DFT results

## zincite (ZnO), Rh atom occupying a Zn lattice site, neutral, 3 unpaired electrons, 1e20 defects/cm³
PBEsol (partly with r2SCAN force constants) + T-matrix and Boltzmann transport results
remark: the same calculation in r2SCAN missed its lab check; leaves out scattering by the defect's spin or reorientation
mean phonon-defect scattering rate at 1.5 THz (mass perturbation only): 0.46 ns⁻¹
mean phonon-defect scattering rate at 2 THz (mass perturbation only): 2.3 ns⁻¹
mean phonon-defect scattering rate at 3 THz (mass perturbation only): 14 ns⁻¹
mean phonon-defect scattering rate at 4 THz (mass perturbation only): 10 ns⁻¹